First-principles data

crystal  system  method  remark  result
a Si dangling bond (backed by two O and one Si) near the interface of SiO2 on Si(110)  1.4 Å into the amorphous SiO2 from interface 1, total charge 0, reaction: Si-F + H2O → Si-OH + HF  RPBE + transition-state theory with a kT/h prefactor  one path at one site in one model; a route with other bond changes is lower; not checked against measurements  decadic logarithm of the forward rate constant in 1/s, corrected for zero-point energy, at 125 °C -8.0; decadic logarithm of the forward rate constant in 1/s, corrected for zero-point energy, at 400 °C 0.8
Ga dangling bond with two As and one O back-bond near the Al2O3/cation-terminated In0.5Ga0.5As(001) interface  0.5 Å into the In0.5Ga0.5As from interface 1, the upper cation-terminated (001) face of In0.5Ga0.5As against Al2O3, total charge 0, reaction: among the atoms of Ga• + NH3, a step that breaks N-H and forms Ga-H and Al-O  LC-ωPBE + transition-state theory with a kT/h prefactor  one path at one site in one model; a more direct path may be much lower; an end point may not be fully relaxed; not checked against measurements  decadic logarithm of the forward rate constant in 1/s, corrected for zero-point energy, at 125 °C -7.0; decadic logarithm of the forward rate constant in 1/s, corrected for zero-point energy, at 400 °C 1.3
near-interface trivalent silicon (two Si back bonds, one O back bond), HfSiO4 on Si(001)  0.7 Å into the Si from interface 1, the upper (001) face of Si against HfSiO4, total charge +1, reaction: Si-H + H in a bond of the channel → bare Si + H2  HSE06 + transition-state theory with a kT/h prefactor  one path at one site in one model; the reactants have a lower arrangement; this method missed its lab check  decadic logarithm of the forward rate constant in 1/s, corrected for zero-point energy, at 125 °C 1.9; decadic logarithm of the forward rate constant in 1/s, corrected for zero-point energy, at 400 °C 6.6
a Ge dangling bond (backed by two Ge and one Si) near the interface of SiO2 on relaxed Si0.25Ge0.75(001)  0.5 Å into the Si0.25Ge0.75 from interface 2, total charge -1, reaction: Ge-H + H in a bond of the channel → bare Ge + H2  r²SCAN + transition-state theory with a kT/h prefactor  one path at one site in one model; the bonds that change differ from those named; the same calculation in HSE06 missed its lab check  decadic logarithm of the forward rate constant in 1/s, corrected for zero-point energy, at 125 °C 0.5; decadic logarithm of the forward rate constant in 1/s, corrected for zero-point energy, at 400 °C 5.8
non-defective Si-O bond near the SiO2-on-Si0.75Ge0.25(001) interface (Si0.75Ge0.25 strained to Si)  0.8 Å into the amorphous SiO2 from interface 1, total charge 0, reaction: Si-O + HF → Si-F + H-O  r²SCAN+rVV10 + transition-state theory with a kT/h prefactor  one path at one site in one model; not checked against measurements  decadic logarithm of the forward rate constant in 1/s, corrected for zero-point energy, at 125 °C -8.1; decadic logarithm of the forward rate constant in 1/s, corrected for zero-point energy, at 400 °C 0.7; log10 of the reverse-reaction rate per second with zero-point vibrational energy correction, 125 °C 8.9; log10 of the reverse-reaction rate per second with zero-point vibrational energy correction, 400 °C 10.8
regular Si-N bond near the Si4O5N2/Si(001) interface  0.9 Å into the Si from interface 1, total charge 0, reaction: Si-N + H2 → Si-H + H-N  HISS + transition-state theory with a kT/h prefactor  one path at one site in one model; not checked against measurements  decadic logarithm of the forward rate constant in 1/s, corrected for zero-point energy, at 125 °C -7.0; decadic logarithm of the forward rate constant in 1/s, corrected for zero-point energy, at 400 °C 1.4; log10 of the reverse-reaction rate per second with zero-point vibrational energy correction, 125 °C -17.5; log10 of the reverse-reaction rate per second with zero-point vibrational energy correction, 400 °C -4.8
O vacancy near the interface of SiO2 on the polar faces of Al0.25Ga0.75N  5.9 Å into the amorphous SiO2 from interface 1, the metal face, (0001), of Al0.25Ga0.75N against SiO2, total charge +1, reaction: among the atoms of Si-H-Si, a step that breaks O-Si and Si-H and forms Ga-O and O-H  r²SCAN + transition-state theory with a kT/h prefactor  one path at one site in one model; a more direct path may be much lower; may include a change elsewhere in the stack; not checked against measurements  decadic logarithm of the forward rate constant in 1/s, corrected for zero-point energy, at 125 °C -33.0; decadic logarithm of the forward rate constant in 1/s, corrected for zero-point energy, at 400 °C -14.0; log10 of the reverse-reaction rate per second with zero-point vibrational energy correction, 125 °C 8.5; log10 of the reverse-reaction rate per second with zero-point vibrational energy correction, 400 °C 10.5
germanium dangling bond back-bonded to three germanium atoms near the interface of HfO2 with Ge(001)  0.7 Å into the Ge from interface 2, the lower (001) face of Ge against HfO2, total charge 0, reaction: Ge-H + H2O → Ge-OH + H2  RPBE + transition-state theory with a kT/h prefactor  one path at one site in one model; may include a change elsewhere in the stack; not checked against measurements  decadic logarithm of the forward rate constant in 1/s, corrected for zero-point energy, at 125 °C 1.5; decadic logarithm of the forward rate constant in 1/s, corrected for zero-point energy, at 400 °C 6.4; log10 of the reverse-reaction rate per second with zero-point vibrational energy correction, 125 °C -9.7; log10 of the reverse-reaction rate per second with zero-point vibrational energy correction, 400 °C -0.2
an O vacancy near the interface of Al2SiO5 on GaN(0001)  2.4 Å into the amorphous Al2SiO5 from interface 1, the Ga face, (0001), of GaN against Al2SiO5, total charge +1, reaction: among the atoms of Si-H-Si, a step that breaks O-Al, O-Si, O-Al and Si-H and forms O-H, Al-O and Si-Si  HISS + transition-state theory with a kT/h prefactor  one path at one site in one model; a more direct path may be much lower; not checked against measurements  decadic logarithm of the forward rate constant in 1/s, corrected for zero-point energy, at 125 °C -25.6; decadic logarithm of the forward rate constant in 1/s, corrected for zero-point energy, at 400 °C -9.7
germanium dangling bond back-bonded to three germanium atoms near the interface of GeO2 with Ge(111)  1.0 Å into the Ge from interface 1, total charge 0, reaction: Ge• + H2 → Ge-H + H  r²SCAN+rVV10 + transition-state theory with a kT/h prefactor  one path at one site in one model; the released atom ends up bonded, not free; may include a change elsewhere in the stack; the reactants have a lower arrangement; not checked against measurements  decadic logarithm of the forward rate constant in 1/s, corrected for zero-point energy, at 125 °C 2.2; decadic logarithm of the forward rate constant in 1/s, corrected for zero-point energy, at 400 °C 6.8
a Si dangling bond (backed by one Ge, one O and one Si) near the interface of SiO2 on Si0.5Ge0.5(001) strained to Si  0.7 Å into the Si0.5Ge0.5 from interface 2, total charge 0, reaction: Si-H → H in one of that atom's back bonds  r²SCAN + transition-state theory with a kT/h prefactor  one path at one site in one model; the same calculation in HSE06 missed its lab check  decadic logarithm of the forward rate constant in 1/s, corrected for zero-point energy, at 125 °C -9.6; decadic logarithm of the forward rate constant in 1/s, corrected for zero-point energy, at 400 °C -0.2
a Si dangling bond (backed by three Si) near the interface of HfO2 on Si(001)  0.7 Å into the Si from interface 2, the lower (001) face of Si against HfO2, total charge 0, reaction: among the atoms of Si-H + HCl, a step that breaks Si-H, O-H and Hf-Cl and forms Si-Cl, Hf-Cl, Hf-H and H-H  RPBE + transition-state theory with a kT/h prefactor  one path at one site in one model; a more direct path may be much lower; not checked against measurements  decadic logarithm of the forward rate constant in 1/s, corrected for zero-point energy, at 125 °C -3.1; decadic logarithm of the forward rate constant in 1/s, corrected for zero-point energy, at 400 °C 3.7; log10 of the reverse-reaction rate per second with zero-point vibrational energy correction, 125 °C -5.6; log10 of the reverse-reaction rate per second with zero-point vibrational energy correction, 400 °C 2.2
an O vacancy near the interface of orthorhombic HfO2(100) on amorphous SiO2  1.9 Å into the amorphous SiO2 from interface 1, total charge 0, reaction: Si-Si + H2 → Si-H + H-Si  HSE06 + transition-state theory with a kT/h prefactor  one path at one site in one model; may include a change elsewhere in the stack; not checked against measurements  decadic logarithm of the forward rate constant in 1/s, corrected for zero-point energy, at 125 °C -17.8; decadic logarithm of the forward rate constant in 1/s, corrected for zero-point energy, at 400 °C -5.0
O vacancy near the interface of SiO2 on the polar faces of GaN  3.0 Å into the amorphous SiO2 from interface 1, the Ga face, (0001), of GaN against SiO2, total charge 0, reaction: Si-Si + H2O → Si-OH + H-Si  HSE06 + transition-state theory with a kT/h prefactor  one path at one site in one model; may include a change elsewhere in the stack; not checked against measurements  decadic logarithm of the forward rate constant in 1/s, corrected for zero-point energy, at 125 °C 1.0; decadic logarithm of the forward rate constant in 1/s, corrected for zero-point energy, at 400 °C 6.1; log10 of the reverse-reaction rate per second with zero-point vibrational energy correction, 125 °C -8.5; log10 of the reverse-reaction rate per second with zero-point vibrational energy correction, 400 °C 0.5
an O vacancy near the interface of SiO2 on 4H-SiC(11-20)  5.0 Å into the amorphous SiO2 from interface 1, total charge 0, reaction: Si-Si + H2 → Si-H + H-Si  HSE06 + transition-state theory with a kT/h prefactor  one path at one site in one model; not checked against measurements  decadic logarithm of the forward rate constant in 1/s, corrected for zero-point energy, at 125 °C -11.8; decadic logarithm of the forward rate constant in 1/s, corrected for zero-point energy, at 400 °C -1.5; log10 of the reverse-reaction rate per second with zero-point vibrational energy correction, 125 °C -24.2; log10 of the reverse-reaction rate per second with zero-point vibrational energy correction, 400 °C -8.8
Si dangling bond back-bonded to three N atoms near the interface of Si3N4 on the polar faces of Al0.25Ga0.75N  1.0 Å into the amorphous Si3N4 from interface 2, the N face, (000-1), of Al0.25Ga0.75N against Si3N4, total charge 0, reaction: Si-H + H′2 → Si-H′ + HH′  r²SCAN+rVV10 + transition-state theory with a kT/h prefactor  one path at one site in one model; not checked against measurements  decadic logarithm of the forward rate constant in 1/s, corrected for zero-point energy, at 125 °C -8.0; decadic logarithm of the forward rate constant in 1/s, corrected for zero-point energy, at 400 °C 0.8; log10 of the reverse-reaction rate per second with zero-point vibrational energy correction, 125 °C -17.4; log10 of the reverse-reaction rate per second with zero-point vibrational energy correction, 400 °C -4.8
ordinary Si–O bond in the vicinity of the interface of amorphous Y2O3 on amorphous SiO2  0.7 Å into the amorphous SiO2 from interface 1, total charge 0, reaction: among the atoms of Si-O + a free H atom, a step that breaks Y-O, Y-O and Si-O and forms Y-O, Y-O, Y-O and O-H  r²SCAN + transition-state theory with a kT/h prefactor  one path at one site in one model; a more direct path may be much lower; an end point may not be fully relaxed; may include a change elsewhere in the stack; not checked against measurements  decadic logarithm of the forward rate constant in 1/s, corrected for zero-point energy, at 125 °C -0.2; decadic logarithm of the forward rate constant in 1/s, corrected for zero-point energy, at 400 °C 5.4; log10 of the reverse-reaction rate per second with zero-point vibrational energy correction, 125 °C -3.6; log10 of the reverse-reaction rate per second with zero-point vibrational energy correction, 400 °C 3.4
a regular Si-O bond near the interface of amorphous Al2O3 on amorphous SiO2  0.4 Å into the amorphous Al2O3 from interface 1, total charge 0, reaction: among the atoms of Si-O + a free H atom, a step that breaks Al-O, Al-O and Al-O and forms Al-O and O-H  RPBE + transition-state theory with a kT/h prefactor  one path at one site in one model; a more direct path may be much lower; not checked against measurements  decadic logarithm of the forward rate constant in 1/s, corrected for zero-point energy, at 125 °C -4.2; decadic logarithm of the forward rate constant in 1/s, corrected for zero-point energy, at 400 °C 3.0; log10 of the reverse-reaction rate per second with zero-point vibrational energy correction, 125 °C 9.5; log10 of the reverse-reaction rate per second with zero-point vibrational energy correction, 400 °C 11.1
O DB with two Al back bonds near the amorphous Al2O3/monolayer MoS2 interface  1.7 Å into the amorphous Al2O3 from interface 1, total charge 0, reaction: O-H + H′2 → O-H′ + HH′  HSE06+D3(BJ) + transition-state theory with a kT/h prefactor  one path at one site in one model; an end point may not be fully relaxed; the path dips below its start; not checked against measurements  decadic logarithm of the forward rate constant in 1/s, corrected for zero-point energy, at 125 °C 1.5; decadic logarithm of the forward rate constant in 1/s, corrected for zero-point energy, at 400 °C 6.4
single oxygen vacancy near the interface between (100)-oriented orthorhombic Hf0.5Zr0.5O2 and the amorphous Al2O3 beneath it  2.1 Å into the orthorhombic Hf0.5Zr0.5O2 from interface 1, total charge +1, reaction: H in the O vacancy → the vacancy + H on a nearby anion  HISS + transition-state theory with a kT/h prefactor  one path at one site in one model; not checked against measurements  decadic logarithm of the forward rate constant in 1/s, corrected for zero-point energy, at 125 °C -27.1; decadic logarithm of the forward rate constant in 1/s, corrected for zero-point energy, at 400 °C -10.5
regular Si-O bond in the interfacial region of orthorhombic Hf0.5Zr0.5O2(100) on amorphous SiO2  0.1 Å into the amorphous SiO2 from interface 2, total charge 0, reaction: among the atoms of Si-O + H2, a step that breaks Si-O and H-H and forms Zr-O, Si-H and O-H  HSE06 + transition-state theory with a kT/h prefactor  one path at one site in one model; a more direct path may be much lower; not checked against measurements  decadic logarithm of the forward rate constant in 1/s, corrected for zero-point energy, at 125 °C -22.9; decadic logarithm of the forward rate constant in 1/s, corrected for zero-point energy, at 400 °C -8.1; log10 of the reverse-reaction rate per second with zero-point vibrational energy correction, 125 °C 3.0; log10 of the reverse-reaction rate per second with zero-point vibrational energy correction, 400 °C 7.3
normal As-As bond close to the interface between Al2O3 and the As-terminated GaAs(001) surface  1.0 Å into the GaAs from interface 1, the upper As-terminated (001) face of GaAs against Al2O3, total charge 0, reaction: among the atoms of As-As + HF, a step that breaks As-H and forms As-H  r²SCAN+rVV10 + transition-state theory with a kT/h prefactor  one path at one site in one model; a more direct path may be much lower; not checked against measurements  decadic logarithm of the forward rate constant in 1/s, corrected for zero-point energy, at 125 °C -8.0; decadic logarithm of the forward rate constant in 1/s, corrected for zero-point energy, at 400 °C 0.8; log10 of the reverse-reaction rate per second with zero-point vibrational energy correction, 125 °C -0.8; log10 of the reverse-reaction rate per second with zero-point vibrational energy correction, 400 °C 5.0
O vacancy near the interface of amorphous HfO2 on monolayer MoS2  6.1 Å into the amorphous HfO2 from interface 1, total charge +2, reaction: H in the O vacancy + H on a nearby anion → the vacancy + H2  r²SCAN+rVV10 + transition-state theory with a kT/h prefactor  one path at one site in one model; the reactants have a lower arrangement; not checked against measurements  decadic logarithm of the forward rate constant in 1/s, corrected for zero-point energy, at 125 °C 10.1; decadic logarithm of the forward rate constant in 1/s, corrected for zero-point energy, at 400 °C 11.5
threefold-coordinated In atom (two P neighbors, one O neighbor, one dangling bond) near the Al2O3/In-terminated InP(001) interface  0.5 Å into the InP from interface 1, the upper cation-terminated (001) face of InP against Al2O3, total charge 0, reaction: In-H → bare In + H on a nearby anion  HSE06 + transition-state theory with a kT/h prefactor  one path at one site in one model; not checked against measurements  decadic logarithm of the forward rate constant in 1/s, corrected for zero-point energy, at 125 °C 1.1; decadic logarithm of the forward rate constant in 1/s, corrected for zero-point energy, at 400 °C 6.2; log10 of the reverse-reaction rate per second with zero-point vibrational energy correction, 125 °C 8.5; log10 of the reverse-reaction rate per second with zero-point vibrational energy correction, 400 °C 10.5